We ran BLYP on a neutral H interstitial in Ti3WCN (Imm2) (30-atom cell, from the pure elements) (remark: doubtful: it includes the strain energy of another functional's geometry) and found that its formation enthalpy is -0.30 eV.
When the (1 0 0) surface of orthorhombic CoNi2Si6 (No. 71) (film 7.6 angstroms in thickness) is calculated with PBEsol, the ⟨d_NN⟩ is 2.305 Å, the separation of the film's two opposite outermost atomic planes is 5.779 Å and the shortest interatomic distance is 2.260 Å.